DFT results

With r2SCAN+rVV10, we obtain for Cu$_5$Pd$_4$ [I4/mmm] a DOS within ~0.2 eV of E$_F$ of 0.485 states/eV per atom.
Calculations on Pd$_2$P$_2$O$_7$ (palladium(II) diphosphate) [C2/c] with DFT-HSE06 yield a calculated largest energy gap near the Fermi level of 2.901 eV and a calculated HOMO-LUMO energy gap ΔE$_{HL}$ of 2.901 eV.
Calculations on Ni$_3$Pt$_3$Ir [R$\bar{3}$] with DFT-PBEsol yield a lowest zone-center optical phonon frequency (negative if imaginary) of 98.32 cm^-1.
Calculations on a neutral Bi vacancy in Nb3Bi [Pm-3n] (32-atom cell, Bi-rich) with DFT-r2SCAN yield a defect formation enthalpy ΔH$_f$ of 4.42 eV.
With rev-vdW-DF2, we obtain for a sheet of MnS2 [P63mc] (4 layers) a cleavage energy of 0.36 J m⁻².
Calculations on Sb replacing Ge (Sb$_{Ge}$) (site 2 of 8) in Ni$_5$Co$_3$Ge$_8$ [Pm] (site fraction 1/16) with DFT-r2SCAN yield a substitution energy E$_{sub}$ of 0.38 eV.
Calculations on a (1 0 0)-oriented GaRb$_4$I$_5$ surface [I4] (5.6 Å slab) with DFT-r2SCAN yield a CBM depth below vacuum of 2.16 eV.
With DFT (LDA), we obtain for In replacing Ag (In$_{Ag}$) (6-fold site) in Bi$_2$Ag$_2$Ba [P$\bar{1}$] (site fraction 1/12) (remark: doubtful: it includes the strain energy of another functional's geometry) a substitution energy E$_{sub}$ of -0.03 eV.